Computed values

AlGaP$_{2}$ (P3m1) (at 6 GPa) was studied in GGA-PBEsol (remark: without LO-TO splitting), where its highest phonon wavenumber at q = 0 (without LO–TO splitting) equals 478 cm^-1.
Sn$_{2}$S$_{3}$Se (P3m1) was studied in PBE+D3(BJ), where its atomic volume equals 23.4 Å^3/atom.
A freestanding sheet of lead selenide was studied in HSE06 hybrid DFT, where its computed E$_{g}$ equals 1.71 eV.
Mn$_{2}$Sb$_{2}$Te$_{5}$ (P-3m1) (+4.5% shear strain between [1-100] and [0001]) was studied in r2SCAN meta-GGA, where its magnetic moment equals 1.11 μ_B/atom.
Within TPSS, Cd$_{2}$Ni$_{3}$Co$_{3}$C$_{2}$ (P4mm) (+1.5% biaxial strain in the (110) plane) is found to have a magnetic moment of 0.21 μ_B/atom.
Cu$_{7}$Ni (C2/m) (+2.4% biaxial strain in the (001) plane, other dimensions held) was studied in GGA-PBE, where its density of states N(E) averaged over approximately E$_{F}$ ± 0.2 eV equals 0.389 states/eV per atom.
Within GGA-PBEsol, Ga$_{2}$InScO$_{6}$ (R3) (+2.4% biaxial strain in the (0001) plane, other dimensions held) is found to have an average electron effective mass of 0.27 m_0.
tungsten dioxide (P2$_{1}$/c) (on the lattice of HfO2) was studied in GGA-PBE, where its average nearest-neighbor distance equals 2.088 angstrom and its average W-site bond length (7 nearest neighbors) equals 2.157 angstrom.
Within HSE06 hybrid DFT, ZrTiSr$_{2}$O$_{6}$ (P4/mmm) is found to have a computed E$_{g}$ of 3.86 eV.
GeSc$_{2}$Sb$_{2}$Te$_{7}$ (P3m1) was studied in rev-vdW-DF2, where its atomic volume equals 30.3 Å^3/atom.
Within SevenNet-l3i5 (machine-learned potential), Hf$_{2}$SrBaO$_{6}$ (Fm-3m) is found to have an atomic volume of 14.5 Å^3/atom.
Within r2SCAN+rVV10, AlGe$_{2}$TaO$_{6}$ (Fm-3m) (at 7.5 GPa) is found to have a computed E$_{g}$ of 2.34 eV.
Within SevenNet-0 (machine-learned potential), AlSc$_{6}$N$_{7}$ (C2/m) is found to have a formation enthalpy of -1.82 eV per atom.
A freestanding sheet of InSb$_{3}$Se$_{3}$Te$_{3}$ was studied in HSE06@PBE (remark: doubtful), where its EA equals 4.63 eV.
Within PET-MAD-S 1.6 (machine-learned potential), BiInZn$_{6}$ (R-3m) is found to have a C11 of 105.2 GPa, a C12 of 52.84 GPa, a C13 of 35.01 GPa, a C33 of 54.22 GPa and a C44 of -9.64 GPa.
Within PBE+D3(BJ), 1T-hafnium disulfide (P-3m1) (-3.6% biaxial strain in the (0001) plane) is found to have an atomic volume of 20.2 Å^3/atom.